Calculated properties

| Formula | Space group | Method | Result |
|---|---|---|---|
| CdFPSr | P4/nmm | r2SCAN+rVV10 | density 5.22 g/cm³; energy above competing phases 31 meV/atom; cohesive energy 3.97 eV/atom |
| Lu3Zr4O12 | R3 | r²SCAN | density 7.56 g/cm³; energy above competing phases 46 meV/atom; cohesive energy 7.39 eV/atom; states at Fermi level 0.10 per eV per atom |
| Ti2ReCo2Be | P4/mmm | r²SCAN | density 9.00 g/cm³; cohesive energy 5.32 eV/atom; states at Fermi level 0.645 per eV per atom |
| O$_{12}$PbSr$_4$Ti$_3$ | P2$_1$ | GGA-PBEsol | density 5.94 g/cm³; energy above competing phases 25 meV/atom |